First-principles data

low-density a-InGaZnO4 (ρ = 5.53 g/cm³), Ga atom (bonded to 4 O; 3.43 Å from the defect) at interstitial H (charge -1; as H on metal; nearest metals In at 1.7 Å, Ga at 2.9 Å, In at 2.9 Å, Ga at 3.4 Å and Ga at 3.5 Å); HSE06 on r2SCAN geometries (remark: such values missed their lab check; a learned potential made the glass; usually not the lowest form at this charge; includes a lasting rearrangement of the glass; the sign means little, as η is near 1); ⁷¹Ga C_Q: 16.4 MHz
otherwise H-covered Si(001)-(2×1) with SB steps (rebonded), reaction AsCl3(g) → AsCl2* + Cl* (dissociative adsorption) at two neighbouring rebonded atoms at a step's foot (bare Si and bare Si), 4.73 nm² cell; HSE06-D3(BJ)//r2SCAN+rVV10 (remark: not checked against measurements); pre-reaction adsorption energy, negative when bound: -1.72 eV; E(product) − E(separated reactants): -3.53 eV